compound, symmetry, system, method, result
CaBiTiNbO6, R3, -, DFT-r2SCAN, K0 185 GPa
tetragonal Pr2ZnSb4 (praseodymium zinc antimonide), No. 115, -, DFT-r2SCAN, V/N 28.2 A^3/atom
cubic Ca6GeO8, No. 225, -, "r2SCANh, of the electrons alone, at long wavelengths", optical anisotropy Δn 0.000; optical refractive index 1.795
Zr2Tc2C3, C2/m, spin-orbit: if heavy, isotropic Eliashberg theory in r2SCAN, Tc from the isotropic Eliashberg equations using r2SCAN with any SOC correction applied 0.0 K
rhombohedral Mg2Li2SiTe, No. 166, (01-15) surface, DFT-r2SCAN, surface energy σ 0.58 J m⁻²
ScHfCu, I4mm, -, DFT-r2SCAN, net transport spin polarization along the majority-spin direction 1 %; smallest unscreened plasma frequency for any polarisation direction 2.63 eV; free-carrier plasma frequency along the direction where it is highest 3.81 eV; ρλ figure of merit 14.3 10⁻¹⁶ Ω m²; ρλ along the best axis 12.0 10⁻¹⁶ Ω m²; worst-axis ρλ product 22.6 10⁻¹⁶ Ω m²
monoclinic Ge7Se, No. 12, -, r2SCAN+rVV10, "phonon mean free path at 50% cumulative lattice thermal conductivity at 300 K (BTE, r2SCAN) 43.4 nm; fractional four-phonon contribution to the inverse lifetime of heat-carrying phonons at 300 K from Boltzmann transport theory at the r2SCAN level 8.3 %"
Cu2In2TiS4, P42/mcm, -, "MPB, on r2SCAN+rVV10 with the gap of HSE06", minimum pitch between two waveguides at 1310 nm 1015 nm
tetragonal Ba4PdAs2 (barium palladium arsenide), No. 122, -, DFT-HSE06, calculated smallest valence-to-conduction band separation at the same k-point 0.93 eV
monoclinic SrCaV4O8 (strontium calcium vanadium oxide), No. 5, element: Sr, harmonic phonons in HSE06 (with PBEsol+U's Born charges), per-axis RMS thermal displacement of Sr atoms at 0 K from HSE06 0.0357 Å; per-axis RMS thermal displacement of Sr atoms at 298 K from HSE06 0.065 Å
orthorhombic Ba2Sc2O5 (barium scandium oxide), No. 55, -, DFT-HSE06, calculated band gap Eg 4.17 eV
cubic ZrTe2O6, No. 205, -, r2SCAN+rVV10, heat of formation -1.96 eV/atom
cubic Sn2Ca6NF, No. 225, -, DFT-HSE06, calculated band gap Eg 0.61 eV
cubic LiBiS2 (lithium bismuth sulfide), No. 227, -, DFT-r2SCAN, heat of formation -0.85 eV/atom
trigonal Mn2PtO6 (manganese platinum oxide), No. 162, -, r2SCAN+U, theoretical density 7.74 g/cm^3; decomposition energy (negative if stable) 26 meV/atom
monoclinic Cu2Nb4O11 (copper niobium oxide), No. 9, -, r2SCAN+U, theoretical density 5.34 g/cm^3; decomposition energy (negative if stable) 34 meV/atom